| Compound | Symmetry | Case | Method | Remark | Result |
|---|---|---|---|---|---|
| Ga4NiNd | Cmcm | - | r2SCAN | - | elastic modulus c44 42.4 GPa; elastic modulus c55 68.7 GPa; elastic modulus c66 51.0 GPa |
| V5CrGe2 | P-4m2 | - | r2SCAN | - | rigidity modulus 95.8 GPa; Young modulus 243 GPa; Poisson's ratio 0.27; density 7.16 g/cm³; bulk modulus 174 GPa; universal anisotropy index A^U 0.14 |
| Ga10RhLa2 | I4/mmm | - | r2SCAN | - | CIELAB lightness L* 83; CIELAB a* (+ red, − green) 0.00; b* coordinate in CIELAB colour space 2; CIELAB chroma C* 3 |
| Y3CoCu | C2/m | - | r2SCAN | - | max. atomic-sphere spin moment m_s 1.05 μB |
| Ca2HfRh5Si2 | P4/mbm | - | r2SCAN | - | ratio of absorption cross-section to particle volume for a small sphere suspended in water at wavelengths of 400 to 700 nm 20 μm²/μm³; ratio of absorption cross-section to particle volume for a small sphere suspended in water at wavelengths of 700 to 1350 nm 6.7 μm²/μm³ |
| orthorhombic NbEuO3 | - | - | r2SCAN | - | λ at the reflectance dip 460 nm; dip reflectance 4 % |
| GaRu2Ge | P4/mmm | - | r2SCAN | - | elastic modulus c11 346 GPa; elastic modulus c12 196 GPa; elastic modulus c13 150 GPa; elastic modulus c33 391 GPa; elastic modulus c44 69.4 GPa; elastic modulus c66 121 GPa |
| half-Heusler SnCoZr | - | 119Sn Mössbauer spectrum | r2SCAN | - | isomer shift at Sn nuclei (CaSnO3 or SnO2 standard) 1.54 mm/s; quadrupole splitting (QS) at the Sn site 0.04 mm/s; EFG V_zz (Sn) -0.43 ×10²¹ V/m²; η of the EFG at Sn 0.00 |
| Sm2LaTl3Te6 | C2/m | - | r2SCAN+rVV10 shifted to the HSE06 gap | - | RI at 589 nm (along b) 3.39; refractive index at 589 nm for light polarized at 5° to a 3.39; refractive index (589 nm, nearly ⊥ ab plane) 3.41 |
| NbBiSr2O6 | P4mm | - | r2SCAN | - | energy above hull (E_hull) 120 meV/atom; cohesive energy E_c 5.55 eV/atom; density 5.84 g/cm³; energy of formation including the spin-orbit interaction -2.564 eV/atom |
| AlYSe3 | Cm | - | r2SCAN+rVV10 | - | calculated smallest direct gap 1.61 eV |
| Er2Cu2O5 | Pna21 | - | HSE06 | 4f moments left out | maximum magnitude of the atomic-sphere moment μ(Cu) 0.71 μB; maximum magnitude of the atomic-sphere moment μ(O) 0.14 μB |
| Mo2BiS2 | P2_1/m | - | r2SCAN | - | R(450 nm) 45 %; R(550 nm) 43 %; R(633 nm) 42 %; R(650 nm) 41 % |
| TaW2 | I4/mmm | - | r2SCAN | - | free-carrier plasma frequency 6.54 eV; square root of the mean-square Fermi velocity 8.51 ×10⁵ m/s; ρ_0λ product 10.3 ×10⁻¹⁶ Ω m²; smallest principal plasma frequency 6.01 eV; ħω_p (max) 6.79 eV; figure of merit ρλ along the optimal transport axis 9.50 ×10⁻¹⁶ Ω m² |
| Nb2RaCs2O7 | C2/m | - | r2SCAN | - | shortest Nb–O bond length 1.83 Å; shortest Ra–O bond length 2.89 Å; shortest Cs–O bond length 2.92 Å |
| C14H16N2O6 | P2_1/c | - | r2SCAN+rVV10 | - | shortest H–N bond length 1.02 Å; shortest C–H bond length 1.08 Å; shortest C–O bond length 1.21 Å; d_NN(C–C) 1.39 Å |